Simulation summary

formula, symmetry, system, theory, remark, result
Ti2Pd2AlSb, I-42d, "As on Sb's site, in the growth that favours it most", r2SCAN with HSE06 band edges, -, defect formation energy E^f for a mid-gap Fermi level 1.40 eV
GaCrSnO6, P42nm, -, r2SCAN+U, -, magnitude of the Cr spin magnetic moment with spin-orbit coupling 1.15 μB; net spin moment μ_S from a spin-orbit calculation 1.00 μB per formula unit
bixbyite diindium trioxide, -, carbon replacing oxygen neighboring carbon replacing oxygen (C_O–C_O), HSE06 hybrid DFT, C_O–C_O(+8) is lower with its parts further apart; C_O–C_O(+8) may not be converged; C_O(+6) may not be converged; a level of C_O–C_O may be missing, binding energy E_b for Fermi level at the host's own trapped hole's level (positive means attraction) -9.14 eV
AuSn3Se2, I4/mmm, "(110) surface, ending in AuSn3Se2 over AuSn3Se2", r2SCAN+rVV10, -, vertical relaxation of surface selenium (negative towards the centre of the slab) 0.00 Å; vertical relaxation of surface gold (negative towards the centre of the slab) -0.21 Å
defect chalcopyrite zinc gallium telluride, -, tellurium antisite on the zinc site (Te_Zn), HSE06 hybrid DFT, -, ε(2+/1+) − E_v 0.09 eV; E_c − ε(2+/1+) 1.71 eV; ε(1+/0) − E_v 0.45 eV; donor ionization energy (1+/0) 1.35 eV; acceptor ionization energy (0/1-) 1.31 eV; E_c − ε(0/1-) 0.49 eV
Ni2Te3O8, C2/c, "(110) surface, terminated by O over Ni", r2SCAN+U, -, empty surface state depth below E_C 0.32 eV; direction-averaged surface stress (tensile positive) -0.1 N/m
carbon, Fd-3m, tin on a lattice site neighboring silicon on a lattice site (Sn_C–Si_C), r2SCAN meta-GGA, -, binding energy E_b for (Si_C–Sn_C)^0 formed from Si_C^0 + Sn_C^0 (positive means attraction) -3.50 eV
Sr3Au4Si4, Immm, "(114) surface, terminated by Si over Si and SrAu", r2SCAN meta-GGA, -, vacuum work function 3.52 eV